CrK<sub>3</sub>Br<sub>6</sub> in P2<sub>1</sub>/c by r2SCAN+U+rVV10 -> chromium site moment 2.91 Bohr magnetons
Sn<sub>2</sub>In<sub>12</sub>Mg<sub>5</sub> in C2/m by r²SCAN -> mean atomic volume 25.2 A^3/atom
Sn<sub>2</sub>Al<sub>2</sub>Sr in I4/mmm by r²SCAN -> interband ε<sub>2</sub> at 0.5 eV 33, interband ε<sub>2</sub> at 0.75 eV 12, interband ε<sub>2</sub> at 1 eV 6.4, interband ε<sub>2</sub> at 1.25 eV 5.8, interband ε<sub>2</sub> at 1.5 eV 5.6, interband ε<sub>2</sub> at 2 eV 22
Pt2AuGe4 in R-3m by r²SCAN -> volume-specific absorption cross-section σ<sub>abs</sub>/V of a small sphere in H₂O (400–700 nm) 13 μm²/μm³, volume-specific absorption cross-section σ<sub>abs</sub>/V of a small sphere in H₂O (700–1350 nm) 3.8 μm²/μm³
PtLaSi<sub>3</sub> in I4mm by r²SCAN -> average interband contribution to Im(ε) in the 800–2500 nm range 27
Mg<sub>3</sub>La<sub>4</sub> in I4/mmm by r²SCAN -> Drude plasma frequency 4.32 eV, root-mean-square Fermi velocity 4.98 ×10⁵ m/s, ρ<sub>0</sub> × λ 13.6 ×10⁻¹⁶ Ω m², smallest principal plasma frequency 3.74 eV, largest principal plasma frequency 4.58 eV, product of bulk resistivity and mean free path (ρ<sub>0λ</sub>) along the optimal axis 11.8 ×10⁻¹⁶ Ω m²
MoNb<sub>5</sub>Ta<sub>2</sub> in I4/mmm by r²SCAN -> volume-specific absorption cross-section σ<sub>abs</sub>/V of a small sphere in H₂O (400–700 nm) 12 μm²/μm³, volume-specific absorption cross-section σ<sub>abs</sub>/V of a small sphere in H₂O (700–1350 nm) 4.8 μm²/μm³
Cu<sub>4</sub>SrSi in Cmmm by r²SCAN -> reflectivity for light of wavelength 450 nm 46 %, reflectivity for light of wavelength 550 nm 58 %, reflectivity for light of wavelength 633 nm 64 %, reflectivity for light of wavelength 650 nm 67 %